Formula; Symmetry; Case; Functional; Remark; Electron affinity [eV]; experiment
AlAs (aluminum arsenide); -; (110) slab, film thickness 12.2 Å; BLYP; -; 3.90; AlAs (F-43m): electron affinity = 3.5 eV (approximate value)
trigonal NiGa2S4 (nickel gallium sulfide); P-3m1, No. 164; atomically thin sheet, 1-layer-thick film; r2SCAN; not the ground state; 3.68; -
InGaNAs; -; (11-20)-oriented slab, ~8 Å thick, indexed on the ordered crystal's axes; PBE; -; 4.56; -
TlI (thallium(I) iodide); -; (110)-oriented slab, about 15 Å thick, with rubidium in place of the outermost thallium; HSE06@PBE; -; 2.74; -
Sn2S3Se; -; atomically thin sheet; SCAN; -; 5.21; -
MnC2O6; P21/c; sheet, 1 layer; PBE+D3(BJ); -; 6.73; -
(11-20)-oriented rhombohedral MgZn4S4Se surface; R3m, No. 160; film thickness 5.8 Å; r2SCAN; -; 3.20; -
(10-10)-oriented trigonal Al6C3SeS2 surface; P31m, No. 157; film thickness 5.2 Å; PBE; -; 3.53; -